Simulation summary

HSE06 run on CdGaSbTe (space group R3m), (11-20) surface, 4.4 Å film finished: mean nearest-neighbor separation = 2.653 Å, z_max − z_min of the slab's atomic positions = 2.784 Å, minimum interatomic distance = 2.589 Å
r2SCAN+D3(BJ) run on Lu₅SbTeO₁₂ (space group P1) finished: hole effective mass (harmonic mean over directions) = 2.400 m_e, ΔE_mix vs. R3̄ Sb₆TeO₁₂ and R3̄ Lu₆TeO₁₂ = 23.33 meV atom⁻¹
r²SCAN run on KZn₄P₃ (space group R3̄m), (112̄0) surface plane, 4.0 Å thick finished: electron affinity (EA) = 2.23 eV
rev-vdW-DF2 run on CuAl₂Se₃I (space group Cm), (010) surface plane, 5.8 Å thick (remark: doubtful: it includes the strain energy of another functional's geometry) finished: surface energy γ = 0.61 J/m²
MS-B86bl run on LaPt₂Zn₄ (space group P4₂/mnm) finished: electronic density of states near the Fermi level (within about 0.4 eV) = 0.387 states/eV per atom
r2SCAN+D3(BJ)-ATM run on Ba₂CaF₆ (space group Immm), Cs atom occupying a Ba lattice site (CsBa), 1 out of 8 finished: substitutional energy = 7.35 eV
r²SCAN run on Zr2NiSi2 (space group C2/m), In substituting for Si (4-fold site), 1 in 12 finished: unit-cell parameter a = 9.801 Å, unit cell dimension b = 3.934 Å, c-axis lattice parameter = 9.573 Å, doped-site bond distance d_avg, averaged over the 4 nearest neighbours = 2.544 Å, ΔV_atom/V_atom = 2.134 %
r²SCAN run on Zn3Mo2O9 (space group P21/m), Cu substituting for Zn (site 3 of 3), 1 in 6 finished: calculated width of the largest electronic gap close to E_F = 1.751 eV, calculated highest occupied to lowest unoccupied eigenvalue gap = 1.407 eV